Calculated properties

| Crystal | Symmetry | Functional | Δn | Real part of the refractive index | measured |
|---|---|---|---|---|---|
| CaNb<sub>2</sub>O<sub>6</sub> | C2/m | r2SCAN, of the electrons alone | 0.191 | 1.998 | CaNb2O6 (fersmite, Pbcn): refractive index 2.08 (at 589 nm, middle principal value, natural mineral, about 6 wt% rare-earth oxides and 2 wt% TiO2) |